Simulation summary

r2SCAN with half a core hole predicts that an O atom (neighbours Zn at 1.97 Å (which has 4 O), Zn at 2.04 Å (3 O), Zn at 2.07 Å (4 O), In at 2.13 Å (5 O); 2.78 Å from the defect) at an O vacancy (charge 0; the missing O was bonded to 1 Ga and 2 Zn; nearest metals Zn at 1.6 Å, Ga at 1.7 Å, Zn at 1.8 Å, Zn at 2.7 Å and Zn at 3.3 Å) in amorphous InGaZnO4 (1 eV broadening, energy scale calibrated to ZnO's measured peak) (remark: such values missed their lab check; a learned potential made the glass) has an onset of the O K-edge absorption (where the cross-section reaches 0.25 Mb) of 531.94 eV, a centroid of the O K-edge absorption (over 528 to 548 eV) of 538.52 eV, a peak energy of the O K-edge absorption (1st of 4 peaks) of 534.9 eV, a peak energy of the O K-edge absorption (2nd of 4 peaks) of 537.0 eV, a peak energy of the O K-edge absorption (3rd of 4 peaks) of 543.6 eV and a peak energy of the O K-edge absorption (4th of 4 peaks) of 545.3 eV.